| formula | symmetry | functional | result |
|---|---|---|---|
| Sr₂CoN₂O₈ | C2/m | r2SCAN meta-GGA | min. O–1NN distance 1.327 Å; distance from O to its farthest first-shell neighbor 1.427 Å |
| BaLaFe₂O₅ | P4/mmm | SevenNet-0 (machine-learned potential) | average volume per atom 14.2 A^3/atom |